DFT results

DFT-PBEsol run on CuNi2O4 (Fd-3m) (remark: doubtful: it includes the strain energy of another functional's geometry) finished: alloy formation enthalpy from the Fd-3m parent compounds Ni3O4 and Cu3O4 = -107.4 meV atom⁻¹